First-principles data

[r2SCAN+U] Ra2CrUO6 (Fm-3m, No. 225): site-resolved magnetic moment (Cr) = 2.50 μ_B, site-resolved magnetic moment (U) = -0.87 μ_B
[r2SCAN+rVV10] CsIn2PuCl6 (P1, No. 1): site-resolved magnetic moment (Pu) = 4.71 μ_B
[DFT-r2SCAN] V2Ni5Pt5 (C2/m, No. 12): site-resolved magnetic moment (V) = -0.77 μ_B
[r2SCAN+U] Ba3FeGe5O14 (C2, No. 5): site-resolved magnetic moment (Fe) = 3.50 μ_B
[DFT-r2SCAN] V2IrPt8 (C2/m): site-resolved magnetic moment (V) = 1.12 μ_B, site-resolved magnetic moment (Ir) = -0.20 μ_B
[r2SCAN+rVV10] Rb3UPu2Te6 (C2/m, No. 12): site-resolved magnetic moment (U) = 2.73 μ_B, site-resolved magnetic moment (Pu) = 5.03 μ_B
[r2SCAN+U] Rb2KMnO4 (Imm2, No. 44): site-resolved magnetic moment (Mn) = 1.55 μ_B
[r2SCAN+rVV10] Cs4U3PuS8 (R-3m, No. 166): site-resolved magnetic moment (Pu) = 4.92 μ_B
[r2SCAN+U] Cs2NaMnF6 (I4/mmm, No. 139): site-resolved magnetic moment (Mn) = 3.32 μ_B
[DFT-r2SCAN] AgBi2PdO6 (R3, No. 146): site-resolved magnetic moment (Ag) = 0.09 μ_B, site-resolved magnetic moment (Pd) = 0.07 μ_B
[r2SCAN+U] YMnCrO6 (P-31c, No. 163): site-resolved magnetic moment (Mn) = 2.57 μ_B, site-resolved magnetic moment (Cr) = 1.14 μ_B, site-resolved magnetic moment (O) = -0.05 μ_B
[DFT-r2SCAN] K4NpO2(SO4)2Cl (P2/c, No. 13): site-resolved magnetic moment (Np) = 1.56 μ_B
[DFT-r2SCAN] PbAcAg2F8 (P-1, No. 2): site-resolved magnetic moment (Ag) = 0.32 μ_B
[DFT-r2SCAN] Ti2CrPt (P4/mmm, No. 123): site-resolved magnetic moment (Ti) = -0.35 μ_B, site-resolved magnetic moment (Cr) = 1.22 μ_B
[r2SCAN+U] RbZnMoF6 (Imma): site-resolved magnetic moment (Mo) = 1.74 μ_B
[DFT-r2SCAN] Y4ZnSb (F-43m): site-resolved magnetic moment (Sb) = -0.04 μ_B